DFT-PBEsol predicts that Ta4W5 (P-3m1, no. 164) has an E_f of -0.1 eV per atom.
mBEEF predicts that Ni2In3 (P-3m1, no. 164) (-1.6% uniaxial strain along [11-20]) has a calculated energy gap of 0.0 eV.